Computed values

[HSE06 on r2SCAN geometries] amorphous InGaZnO4 of low density (5.53 g/cm³), Ga atom (bonded to 5 O; 3.74 Å from the defect) at an O vacancy (charge 0; the missing O was bonded to 2 In and 1 Ga; nearest metals Ga at 1.2 Å, In at 1.8 Å, In at 2.6 Å, Ga at 3.3 Å and Zn at 3.6 Å) (remark: such values missed their lab check; a learned potential made the glass; the sign means little, as η is near 1): ⁷¹Ga C_Q = 7.8 MHz